## LiYS$_2$ (space group P-3m1)
HSE06+BSE results
electron–hole binding energy of the lowest direct excitonic state: 0.362 eV
n$_{BSE}$(589 nm): 2.686

## Co2FeZn (space group P4/mmm)
HSE06 results
remark: doubtful: it relaxed to a cell whose proportions differ from the given one's by over 8%; without LO-TO splitting
highest optical phonon frequency at Γ: 290 cm⁻¹